First-principles data

r²SCAN+rVV10 run on hydrogenated amorphous SiCN with 39 atomic percent hydrogen (simulated as Si36N22C28H54), reaction Si-C + HCl → Si-Cl + H-C of one molecule with one Si-C bond, at one 1.89 Å bond picked for a low transition state and for a low product, with the attacked Si bonded to 1 H, 1 N and 2 C, and the leaving C to 1 H and 3 Si at angles of 90°, 110° and 146° to the bond (remark: the glass is a bond-switching model) finished: ZPVE contribution to the reactant-complex energy (w.r.t. the infinitely separated molecule and glass) = 0.04 eV, reaction-energy zero-point correction ΔZPE (free gas and pristine glass as reference) = 0.15 eV
r²SCAN+rVV10 run on hydrogenated amorphous silicon carbide (SiC:H) with 42% H (modelled as Si40C44H60), reaction Si-H + HCl → Si-Cl + H2 of one molecule with one Si-H bond, at one 1.48 Å bond picked as typical, with the attacked Si bonded to H at 1.48, C at 1.92, C at 1.93 and C at 2.03 Å, and the leaving H to 1 Si (remark: the glass is a bond-switching model) finished: ZPVE contribution to the reactant-complex energy (w.r.t. the infinitely separated molecule and glass) = 0.06 eV, ZPE correction to the barrier measured from the separated reactants (free gas and empty glass) = 0.00 eV, zero-point energy correction to the energy of reaction (from the gas-phase molecule and the empty glass, with the by-product released as free gas) = -0.10 eV
r²SCAN+rVV10 run on OSG (SiCOH) with two methyl groups per three Si atoms (modeled as Si27C18O45H54), reaction Si-O + HCl → Si-Cl + H-O of one molecule with one Si-O bond, at one 1.64 Å bond picked for a low product, with the attacked Si bonded to 3 O and 1 C, and the leaving O to 2 Si at an angle of 140° to the bond (remark: the glass is a bond-switching model) finished: ZPVE contribution to the reactant-complex energy (w.r.t. the infinitely separated molecule and glass) = 0.05 eV, reaction-energy zero-point correction ΔZPE (free gas and pristine glass as reference) = 0.13 eV
r²SCAN+rVV10 run on Si-rich hydrogenated amorphous silicon nitride (a-SiN:H, 13 at.% H, Si52N56H16 supercell), reaction Si-N + HF → Si-F + H-N of one molecule with one Si-N bond, at one 1.75 Å bond picked as typical, with the attacked Si bonded to 4 N, and the leaving N to 3 Si at angles of 118° and 127° to the bond (remark: the glass is a bond-switching model) finished: ZPVE contribution to the reactant-complex energy (w.r.t. the infinitely separated molecule and glass) = 0.07 eV
r²SCAN+rVV10 run on hydrogen-free a-SiOC containing 9 at.% carbon (Si42C10O64 cell), reaction Si-C + H2 → Si-H + H-C of one molecule with one Si-C bond, at one 1.89 Å bond picked as typical, with the attacked Si bonded to 3 O and 1 C, and the leaving C to 4 Si at angles of 107°, 114° and 117° to the bond (remark: the glass is a bond-switching model) finished: ZPVE contribution to the reactant-complex energy (w.r.t. the infinitely separated molecule and glass) = 0.03 eV, reaction-energy zero-point correction ΔZPE (free gas and pristine glass as reference) = 0.30 eV
r²SCAN+rVV10 run on Si22C22O33H66 supercell representing low-k OSG (SiCOH) with one terminal methyl per Si, reaction Si-O + HF → Si-F + H-O of one molecule with one Si-O bond, at one 1.63 Å bond picked for a low transition state, with the attacked Si bonded to 3 O and 1 C, and the leaving O to 2 Si at an angle of 132° to the bond (remark: the glass is a bond-switching model) finished: ZPVE contribution to the reactant-complex energy (w.r.t. the infinitely separated molecule and glass) = 0.07 eV, reaction-energy zero-point correction ΔZPE (free gas and pristine glass as reference) = 0.09 eV
r²SCAN+rVV10 run on glassy Si4O5N2, reaction Si-O + H2O → Si-OH + H-O of one molecule with one Si-O bond, at one 1.64 Å bond picked for a low transition state, with the attacked Si bonded to 3 O and 1 N, and the leaving O to 2 Si at an angle of 94° to the bond (remark: a learned potential made the glass) finished: ZPVE contribution to the reactant-complex energy (w.r.t. the infinitely separated molecule and glass) = 0.08 eV, ZPE correction to the barrier measured from the separated reactants (free gas and empty glass) = -0.01 eV, reaction-energy zero-point correction ΔZPE (free gas and pristine glass as reference) = 0.10 eV
r²SCAN+rVV10 run on amorphous Al2SiO5, reaction Al-O + H2O → Al-OH + H-O of one molecule with one Al-O bond, at one 1.7 Å bond picked for a low transition state and for a low product, with the attacked Al bonded to 4 O, and the leaving O to 2 Al at an angle of 126° to the bond (remark: a learned potential made the glass; other bonds change too) finished: ZPVE contribution to the reactant-complex energy (w.r.t. the infinitely separated molecule and glass) = 0.10 eV